Computed values

According to BEEF-vdW, tetragonal Zr2LaAg3 in No. 123 has a minimum optical phonon frequency ω_min at the Γ point (imaginary modes negative) of 63.05 1/cm.

At the MACE-MPA-0 (machine-learned potential) level, tetragonal Cu2USi2 in No. 129 shows a minimum optical phonon frequency ω_min at the Γ point (imaginary modes negative) of 28.14 1/cm.

According to r2SCAN, tetragonal Al6CrTa in No. 123 (remark: doubtful) has a minimum optical phonon frequency ω_min at the Γ point (imaginary modes negative) of 140.0 1/cm.

According to GFN1-xTB (tight binding), orthorhombic Al4BPAs4 in No. 44 has a minimum optical phonon frequency ω_min at the Γ point (imaginary modes negative) of 19.02 1/cm.

At the PET-OMat-S (machine-learned potential) level, Cs2PdIClBr2 in Pm shows a minimum optical phonon frequency ω_min at the Γ point (imaginary modes negative) of 38.12 1/cm.

According to EAM (force field), tetragonal W7Al in No. 123 has a minimum optical phonon frequency ω_min at the Γ point (imaginary modes negative) of 118.5 1/cm.

At the rVV10 level, monoclinic Mg4S2I3Br in No. 8 shows a minimum optical phonon frequency ω_min at the Γ point (imaginary modes negative) of 47.72 1/cm.

According to PET-OMat-S (machine-learned potential), orthorhombic Al4Cu2Rh in No. 65 has a minimum optical phonon frequency ω_min at the Γ point (imaginary modes negative) of 98.23 1/cm.

At the PBEsol level, Cu5Au2Al in I4/mmm shows a minimum optical phonon frequency ω_min at the Γ point (imaginary modes negative) of 62.94 1/cm.

At the r²SCAN+rVV10 level, cubic AlPtCoTi in No. 216 shows a minimum optical phonon frequency ω_min at the Γ point (imaginary modes negative) of 170.3 1/cm.

According to PBEsol, hexagonal Sb3Se4 in No. 176 has a minimum optical phonon frequency ω_min at the Γ point (imaginary modes negative) of -61.96 1/cm.

According to PET-OMat-S (machine-learned potential), monoclinic RhRuCa2O6 in No. 12 has a minimum optical phonon frequency ω_min at the Γ point (imaginary modes negative) of 110.5 1/cm.

According to SevenNet-0 (machine-learned potential), cubic Fe4NbV in No. 216 has a minimum optical phonon frequency ω_min at the Γ point (imaginary modes negative) of 115.0 1/cm.

At the PET-OMat-S (machine-learned potential) level, tetragonal Mn4HfSc5 in No. 123 (remark: doubtful: it relaxed to a cell whose proportions differ from the given one's by over 8%) shows a minimum optical phonon frequency ω_min at the Γ point (imaginary modes negative) of 46.59 1/cm.

According to PET-OMat-S (machine-learned potential), monoclinic Pb5Se7 in No. 12 has a minimum optical phonon frequency ω_min at the Γ point (imaginary modes negative) of -52.95 1/cm.

According to SevenNet-0+D3(BJ) (machine-learned potential), rhombohedral InB6Sb7 in No. 146 has a minimum optical phonon frequency ω_min at the Γ point (imaginary modes negative) of 60.66 1/cm.

According to AM05, wurtzite cadmium oxide has a minimum optical phonon frequency ω_min at the Γ point (imaginary modes negative) of 57.46 1/cm.

At the PET-OMAD-S (machine-learned potential) level, orthorhombic SnCd4Se2Te3 in No. 44 shows a minimum optical phonon frequency ω_min at the Γ point (imaginary modes negative) of 21.54 1/cm.

According to MACE-MPA-0 (machine-learned potential), tetragonal RbCO in No. 139 has a minimum optical phonon frequency ω_min at the Γ point (imaginary modes negative) of -183.6 1/cm.

According to Stillinger-Weber (force field), trigonal Zn4Hg3CdTe8 in No. 156 has a minimum optical phonon frequency ω_min at the Γ point (imaginary modes negative) of 15.91 1/cm.

According to MACE-MPA-0 (machine-learned potential), monoclinic Ta2AlTiO8 in No. 3 has a minimum optical phonon frequency ω_min at the Γ point (imaginary modes negative) of 82.07 1/cm.

According to PBEsol, tetragonal Ni2PdPt3Fe6 in No. 123 has a minimum optical phonon frequency ω_min at the Γ point (imaginary modes negative) of 45.59 1/cm.

At the PET-OMat-S (machine-learned potential) level, Co5CuGa4 in P4/mmm shows a minimum optical phonon frequency ω_min at the Γ point (imaginary modes negative) of 77.40 1/cm.

At the PBEsol level, B2PAs in P3m1 (-1.2% biaxial strain in the (0001) plane) shows a minimum optical phonon frequency ω_min at the Γ point (imaginary modes negative) of 170.1 1/cm, a mean electronic dielectric constant ε∞ of 9.491, a polarization-averaged long-wavelength refractive index of 3.081 and a signed birefringence (nε − nω) of 0.137.

According to MACE-MPA-0 (machine-learned potential), cubic TaYMgBaO6 in No. 216 has a minimum optical phonon frequency ω_min at the Γ point (imaginary modes negative) of -271.4 1/cm.

According to SevenNet-0 (machine-learned potential), tetragonal Cr4GdC4 in No. 87 has a minimum optical phonon frequency ω_min at the Γ point (imaginary modes negative) of 114.0 1/cm.

According to MACE-MPA-0 (machine-learned potential), tetragonal CuY3O in No. 127 has a minimum optical phonon frequency ω_min at the Γ point (imaginary modes negative) of 53.41 1/cm.

At the PET-OMat-S+D3(BJ) (machine-learned potential) level, trigonal SnHf2S2Se4 in No. 156 shows a minimum optical phonon frequency ω_min at the Γ point (imaginary modes negative) of 20.92 1/cm.

At the MACE-MPA-0 (machine-learned potential) level, monoclinic AlGa2PS3 in No. 8 shows a minimum optical phonon frequency ω_min at the Γ point (imaginary modes negative) of 75.19 1/cm.

At the PET-OMAD-S (machine-learned potential) level, ZrHg2Sb in I-4m2 shows a minimum optical phonon frequency ω_min at the Γ point (imaginary modes negative) of 51.49 1/cm.

According to PBEsol, tetragonal Al2GaZr in No. 123 has a minimum optical phonon frequency ω_min at the Γ point (imaginary modes negative) of 131.0 1/cm.

According to PET-OMAD-S+D3(BJ) (machine-learned potential), triclinic C3H6N8 in No. 2 (at 2 GPa) has a minimum optical phonon frequency ω_min at the Γ point (imaginary modes negative) of 69.80 1/cm.